First-principles data

DFT-r2SCAN predicts that NbTiAlO₆ (Cmmm, no. 65) has a bulk elastic modulus of 233 GPa. DFT-PBEsol predicts that V₃TaSiTe₄ (Ama2, no. 40) has an elastic shear modulus of 12 GPa and an E-modulus of 30 GPa. DFT-r2SCAN predicts that the (101) surface of Hf4Ir2Pd2Sn2SbAs (C2) has an E_vac − EF of 4.2 eV. r2SCAN, Reuss's bound at 300 K predicts that LuLa₂LiSi₂O₈F₂ (P2₁, no. 4) has a BR (300 K, r2SCAN) of 100.5 GPa. DFT-r2SCAN predicts that Mo₆ThAs₂Te₆ (R3̄, no. 148) has a formation energy of -0.4 eV atom⁻¹. DFT-r2SCAN gives NaPaO3 (R-3) an elastic shear modulus of 22 GPa and an E-modulus of 60 GPa. DFT-HSE06 predicts that Y3Sc2Ga3O12 (P31m) has a calculated minimum direct band gap of 4.79 eV. r2SCAN+rVV10 gives In₂Sc₃KSe₆ (Cmcm, no. 63) a theoretical density of 4.82 g/cm³, a decomposition energy ΔEd (compound minus competing phases) of 22 meV per atom and an E_coh per atom of 4.46 eV atom⁻¹.